At the DFT-r2SCAN level, the (10-11) surface of Cu2NiMn3O8 [R-3m] (ending in half a plane of Mn over Cu) shows an on-site magnetic moment μ of the outermost Mn atoms of 3.73 μ_B and an on-site magnetic moment μ of the outermost Ni atoms of 1.60 μ_B.

At the DFT-r2SCAN level, the (101) surface of YMn2Ge2 [I4/mmm] (ending in Ge over Mn) shows an on-site magnetic moment μ of the outermost Mn atoms of 3.95 μ_B.

At the r2SCAN+rVV10 level, the α-NaFeO2-type CeKS2(10-14) surface (S termination above KCe) shows an on-site magnetic moment μ of the outermost Ce atoms of 0.99 μ_B.

At the DFT-r2SCAN level, the Zr2MnSe4(100) surface [#12] (half a plane of Mn termination above 2 Se) shows an on-site magnetic moment μ of the outermost Mn atoms of 3.92 μ_B.